Computed values

Task: estimate the RPBE//r2SCAN+rVV10 result for the reaction O(surface) + F2(g) → 2 F(surface) + 1/2 O2(g) on F-terminated α-cristobalite SiO₂(101) surface (4.9 F/nm²) after replacement of 1.2 O atoms per nm² with 2 F each (1.63 nm² cell) (remark: not checked against measurements).
Answer: coverage-averaged reaction energy, 0 → this coverage -3.71 eV

Task: estimate the DFT-LDA result for ZrO₂:Si in the polar orthorhombic phase at 6.25% cation substitution, the dopants filling adjacent (010) cation planes in turn (stress-free, Zr30Si2O64 cell, single domain, axis 1 the long one and 3 along the polarization as counted from fluorite) (remark: not checked against measurements).
Answer: C11 343 GPa, C22 376 GPa, C33 365 GPa, C23 135 GPa, C13 119 GPa and C12 148 GPa

Task: estimate the DFT (r2SCAN) result for the O-O pair (interstitial O) in Co (Fm-3m) (108-site supercell, 2.46 Å apart, sharing 2 host neighbours, each O beside 6 Co, parallel moments) (remark: not checked against measurements; r2SCAN overstates cobalt's moment).
Answer: binding energy Eb (positive values indicate an attractive interaction) 0.449 eV

Q: What does r2SCAN+rVV10 give for the reaction AlMe2(OiPr) → AlC4H10O* + CH3* (AlMe2(OiPr) = isopropoxodimethylaluminium) on bare W(110) (1.13 nm² cell) (remark: an unconfirmed saddle)?
A: The dTS(Al–C) of the bond cleaved in the reaction is 2.17 Å and the TS imaginary frequency (lower bound) is 46 1/cm.

Q: What does DFT-LDA give for Ce-doped monoclinic HfO₂ (P21/c) with 6.25% of cation sites substituted (clamped to the polar phase's (111) plane at -2% biaxial strain, in its own lowest orientation, one quasi-random Hf30Ce2O64 cell) (remark: not checked against measurements; the monoclinic phase is strongly distorted)?
A: The film energy relative to the polar orthorhombic phase (Pca2_1) film is 24.2 meV per formula unit.

Q: What does HSE06 + a hydrogenic model with r2SCAN's band mass give for Na incorporated on the Ge sublattice in α-germanium(II) telluride (R3m) (remark: spin-orbit coupling matters here, and is left out; this method missed its lab check)?
A: The ε(−/0) − Ev is 0.00 eV and the Ec − ε(−/0) is 0.73 eV.

Q: What does TASK give for NiAs-type CuSn (remark: not checked against measurements)?
A: The SF, summed over both spins is 33.1 Å⁻², the ⟨vF⟩ is 13.6 ×10⁵ m/s and the DOS at EF is 0.289 states/(eV atom).

Task: estimate the transition-state theory on optB88-vdW//r2SCAN+rVV10 result for butanethiol adsorbed on 0.50 ML O/Mo(110) in the (2×1) phase (3-fold hollow sites) (1.12 nm² cell, gas at 10 Pa) (remark: not checked against measurements).
Answer: log10 θ_mol,eq (fractional, non-reactive) at 250 °C -0.9

Q: What does hybrid DFT (HSE06) give for Ag incorporated on the Zr sublattice in ZrO₂ (zirconium(IV) oxide) (Pca2₁) (remark: less sure for a partly filled d or f shell; the host's gap may be too narrow)?
A: The ε(3−/2−) − Ev is 2.67 eV and the Ec − ε(3−/2−) is 2.85 eV.

Task: estimate the optB88-vdW//rev-vdW-DF2 result for TiI(a) → Ti(a) + I(a) on the Si-terminated (111) face of the C54 polymorph of TiSi₂ (remark: the same calculation in rev-vdW-DF2 missed its lab check; the top lies below the separated reactants or products).
Answer: reaction barrier measured from the adsorbed reactant 0.87 eV

Q: What does DFT (r2SCAN) give for Pca21-phase HfO₂ doped with 12.5% Y and 6.25% Ti (cation-site basis) and containing 3.12% compensating O vacancies (O-site basis) (stress-free, one quasi-random Hf26Y4Ti2O62 cell, single domain, axis 1 the long one and 3 along the polarization as counted from fluorite) (remark: not checked against measurements; the polar phase is strongly distorted)?
A: The C44 is 77 GPa, the C55 is 68 GPa and the C66 is 91 GPa.

Task: estimate the transition-state theory on optB88-vdW//r2SCAN+rVV10 result for the reaction NH2* + Hthd → thd* + NH3 (Hthd = 2,2,6,6-tetramethyl-3,5-heptanedione (enol)) on a-Si₃N₄ with 4.3 NH₂/nm² and 4.3 NH/nm² (2.33 nm² cell, gas at 10 Pa) (remark: r2SCAN+rVV10 missed its lab check on sticking probabilities; a higher saddle may lie on the way; an upper limit; its edge-sharing tetrahedra may be unusually reactive; one patch of a glass that a learned potential made; the slab has a lower form).
Answer: kB T² d ln k/dT for the reaction from the adsorbed state at 250 °C 0.98 eV, decadic logarithm of the rate coefficient in s⁻¹ for reaction out of the adsorbed state at 250 °C 2.2 and log10 γ (γ = reaction probability per collision) at 250 °C -7.1